DFT results

GGA-PBE predicts that KSn3P3 (Pnma) (ε_[010] = -1.2%, uniaxial) has an a-axis length of 10.45 Å, a unit-cell parameter b of 3.958 Å, a cell parameter along the c axis of 19.91 Å, a volumetric mass density of 3.938 g/cm3, a mean nearest-neighbor separation of 2.677 Å and a minimum first-shell distance around K of 3.323 Å. r²SCAN predicts that B3P2As (I-4m2) has an a-axis length of 3.263 Å, a cell parameter along the c axis of 13.86 Å, a volumetric mass density of 3.810 g/cm3, a mean nearest-neighbor separation of 1.986 Å, a minimum first-shell distance around As of 2.044 Å and a maximum first-shell bond length around arsenic of 2.044 Å. GGA-PBEsol predicts that titanium aluminum carbide 312 MAX phase has an a-axis length of 3.051 Å, a cell parameter along the c axis of 18.50 Å, a volumetric mass density of 4.334 g/cm3, a mean nearest-neighbor separation of 2.216 Å, a minimum first-shell distance around Al of 2.879 Å and a maximum first-shell bond length around aluminum of 3.051 Å. In experiments on Ti3AlC2 (P63/mmc), a = 3.07, c = 18.58 Å (polycrystal) and the density is 4.2 g/cm³ (312 MAX phase). rev-vdW-DF2 predicts that InScAsI (P-6m2) has an a-axis length of 3.998 Å, a cell parameter along the c axis of 18.67 Å, a volumetric mass density of 4.647 g/cm3 and a mean nearest-neighbor separation of 2.763 Å. GGA-PBEsol gives NbW5 (Cmmm) (at 12 GPa) an a-axis length of 3.128 Å, a unit-cell parameter b of 4.425 Å, a cell parameter along the c axis of 13.31 Å, a volumetric mass density of 18.25 g/cm3, a mean nearest-neighbor separation of 2.694 Å and a minimum first-shell distance around W of 2.690 Å. GGA-PBE gives WReCo2P2 (Pmn21) an a-axis length of 3.787 Å, a unit-cell parameter b of 5.711 Å, a cell parameter along the c axis of 6.704 Å, a volumetric mass density of 12.60 g/cm3 and a mean nearest-neighbor separation of 2.230 Å. GGA-PBE gives Sc2GaN3 (Immm) an a-axis length of 3.143 Å, a unit-cell parameter b of 4.515 Å, a cell parameter along the c axis of 9.324 Å, a volumetric mass density of 5.061 g/cm3 and a mean nearest-neighbor separation of 2.193 Å. GGA-PBE gives HfSiC2 (R3m) (at 9 GPa) an a-axis length of 3.256 Å, a cell parameter along the c axis of 16.61 Å, a volumetric mass density of 7.533 g/cm3, a mean nearest-neighbor separation of 1.947 Å, a minimum first-shell distance around Si of 1.869 Å and a maximum first-shell bond length around silicon of 1.962 Å. GGA-PBEsol gives TiS2 (titanium(IV) sulfide) (P42/nmc) (at 8 GPa) an a-axis length of 4.094 Å, a cell parameter along the c axis of 5.868 Å, a volumetric mass density of 3.783 g/cm3, a mean nearest-neighbor separation of 2.366 Å and an average nearest-neighbor distance at the 2-coordinate S site of 2.366 Å. As measured, TiS2 (hexagonal, P-3m1) at ambient pressure has a density of 3.22 g/cm³. GGA-PBEsol predicts that Fe4GeSi3 (R3) has an a-axis length of 6.277 Å, a cell parameter along the c axis of 7.755 Å, a volumetric mass density of 7.158 g/cm3 and a mean nearest-neighbor separation of 2.283 Å. GGA-PBEsol gives MgZn3S2Se2 (P3m1) (at 2 GPa) an a-axis length of 3.899 Å, a cell parameter along the c axis of 12.77 Å, a volumetric mass density of 4.371 g/cm3, a mean nearest-neighbor separation of 2.346 Å, a minimum first-shell distance around Mg of 2.394 Å and a maximum first-shell bond length around magnesium of 2.547 Å. GGA-PBE predicts that MgInAlO4 (R3m) has an a-axis length of 3.316 Å, a cell parameter along the c axis of 25.40 Å, a volumetric mass density of 4.739 g/cm3, a mean nearest-neighbor separation of 1.960 Å, a minimum first-shell distance around Al of 1.871 Å and a maximum first-shell bond length around aluminum of 1.915 Å. GGA-PBE gives InAlNSb (P3m1) (ε_[0001] = -1%, uniaxial) an a-axis length of 3.951 Å, a cell parameter along the c axis of 6.543 Å, a volumetric mass density of 5.210 g/cm3, a mean nearest-neighbor separation of 2.173 Å, a minimum first-shell distance around N of 1.868 Å and a maximum first-shell bond length around nitrogen of 1.868 Å. GGA-PBE predicts that AlGa5P6 (Cm) (ε_biax = +2% in the (100) plane) has an a-axis length of 6.708 Å, a unit-cell parameter b of 11.91 Å, a cell parameter along the c axis of 6.877 Å, a volumetric mass density of 3.611 g/cm3, a mean nearest-neighbor separation of 2.386 Å and a minimum first-shell distance around P of 2.381 Å. PBE+U predicts that NbVO5 (Pnma) has an a-axis length of 12.11 Å, a unit-cell parameter b of 5.647 Å and a cell parameter along the c axis of 7.100 Å. GGA-PBEsol predicts that Ga2S2Te (I41md) (ε_biax = +3.6% in the (001) plane) has an a-axis length of 7.311 Å, a cell parameter along the c axis of 9.897 Å, a volumetric mass density of 4.159 g/cm3, a mean nearest-neighbor separation of 2.354 Å, a minimum first-shell distance around Ga of 2.296 Å and a maximum first-shell bond length around gallium of 2.588 Å.